Simulation summary

| Formula | Symmetry | Method | Lattice constant a [Å] | Lattice constant c [Å] |
|---|---|---|---|---|
| WRuN2 | P3m1 | DFT (PBE) | 5.775 | 5.669 |